When a surface Co atom (bonded to 9 Co, and to Zn of the adsorbate; level with the adsorbate-free surface's top heavy atom; one of 3 alike) beside reacted ZnMe2 (split into CH3Zn (on Co) and CH3 (on Co)) on pristine Co(0001) (surface concentration Γ = 1.19 nm⁻²) is calculated with r2SCAN ΔSCF on r2SCAN+rVV10 geometries (remark: its lab check passed, but had no case like this; its calibration, in a metal, may not carry over; other products may be lower; about the mean of a spin-split line), the core-level Co 2p3/2 binding energy (from the Fermi level, calibrated to one measured line) is 778.38 eV.